Calculated properties

Pb<sub>3</sub>GeO<sub>8</sub> (R-3, rhombohedral); PBEsol; mean atomic volume: 11.8 Å3/atom
Ag2CdSiSe4 (I-42m), -0.5% uniaxial strain along [001]; B3LYP+SOC; calculated minimum direct energy gap: 1.470 eV; E(ε) − E(0): 0.066 meV/atom; uniaxial tensile stress (negative in compression): -0.160 GPa
Ga<sub>3</sub>Al<sub>5</sub>As<sub>4</sub>Bi<sub>4</sub> (R3m, rhombohedral); PET-OMAD-S (machine-learned potential); B<sub>0</sub>: 50 GPa
AlB<sub>3</sub>P<sub>2</sub>As<sub>2</sub> (P3m1, trigonal); HSE06; wavenumber of the lowest-lying optical phonon at the Brillouin zone centre (negative if imaginary): 72.29 cm⁻¹
BaAgSn (P4/nmm, tetragonal); PBEsol; c<sub>33</sub>: 56.71 GPa; c<sub>44</sub>: 12.62 GPa; direction-averaged ω<sub>p</sub>: 3.191 eV; intraband plasma frequency ω<sub>p</sub> (E ∥ ab): 3.838 eV; Drude plasma energy ħω_p along the c axis: 1.044 eV; ρ<sub>0λ</sub> averaged over transport directions: 21.37 10⁻¹⁶ Ω m²
Zn<sub>5</sub>Se<sub>4</sub>Te (Imm2, orthorhombic); r²SCAN; formation energy from the elements: -0.78 eV per atom
dibismuth tritelluride (R-3c, rhombohedral); r2SCAN+D4 (remark: doubtful); static dielectric constant: 98.4 [experiment: Bi2Te3 (R-3m): static permittivity = 360 (in the basal plane, 298 K, free-carrier (Drude) part separated, infrared reflectance oscillator fit)]
Fe<sub>2</sub>Ga<sub>2</sub>S<sub>5</sub> (P-3m1, trigonal); PBEsol+SOC (remark: not the ground state); magnetization M: 0.82 μB/atom